Computed values

Formula & Case & Theory & Remark & Ionisation energy [eV] \\
\hline
Mo$_{2}$SSe$_{3}$ & two-dimensional crystal, +0.8% biaxial strain in its plane & HSE06@PBE & doubtful & 5.8 \\
SnP$_{2}$S$_{6}$ & two-dimensional crystal, +2% biaxial strain in its plane & PBE+D3 & - & 6.6 \\
CuF$_{2}$ & two-dimensional crystal, +1.2% biaxial strain in its plane & HSEsol & - & 9.9 \\
W$_{2}$S$_{3}$Se & two-dimensional crystal, +1% biaxial strain in its plane & GGA-PBE & doubtful & 5.7 \\